We ran r²SCAN on CuAl$_{3}$ (space group P6$_{3}$/mmc) and found that its reflectance at 589 nm is 86.34 %, its refractive index at 589 nm is 1.436, its extinction coefficient at 589 nm is 6.008, its refractive index at 193 nm is 0.581 and its extinction coefficient at 193 nm is 2.144.

We ran PET-OMat-S (machine-learned potential) on Ni$_{4}$AuAgIn$_{6}$ (space group P2/m) (remark: without LO-TO splitting) and found that its top optical phonon is 230 cm-1.